Simulation summary

Cu4LaAs3 (P4/mmm)
functional: r2SCAN
maximum ρλ over the transport axes: 18.7 ×10⁻¹⁶ Ω m²

HfPd8 (I4/mmm)
functional: r2SCAN
maximum ρλ over the transport axes: 10.5 ×10⁻¹⁶ Ω m²

Au2Sb (C2/m)
functional: r2SCAN
maximum ρλ over the transport axes: 17.9 ×10⁻¹⁶ Ω m²

BiSc5Te4 (Immm)
functional: r²SCAN+rVV10
maximum ρλ over the transport axes: 16.9 ×10⁻¹⁶ Ω m²

PdRh2Hf3 (Cmmm)
functional: r2SCAN
maximum ρλ over the transport axes: 9.93 ×10⁻¹⁶ Ω m²

ordered In0.5Al0.5 (P21/m)
functional: r2SCAN
maximum ρλ over the transport axes: 7.93 ×10⁻¹⁶ Ω m²

Ga3NiSr2Ge4 (P-4m2)
functional: r2SCAN
maximum ρλ over the transport axes: 121 ×10⁻¹⁶ Ω m²

MnCr3W2 (R-3m)
functional: r2SCAN
maximum ρλ over the transport axes: 18.0 ×10⁻¹⁶ Ω m²

Bi4PtPd2 (C2/m)
functional: r²SCAN+rVV10
maximum ρλ over the transport axes: 20.3 ×10⁻¹⁶ Ω m²

Mg6Y3La (P21/m)
functional: r2SCAN
maximum ρλ over the transport axes: 34.9 ×10⁻¹⁶ Ω m²
charge-current spin polarization Pj: 3 %

Cr3IrB3 (Cmcm)
functional: r2SCAN
maximum ρλ over the transport axes: 247 ×10⁻¹⁶ Ω m²

Nb4GaC3 (P63/mmc)
functional: r2SCAN
maximum ρλ over the transport axes: 27.5 ×10⁻¹⁶ Ω m²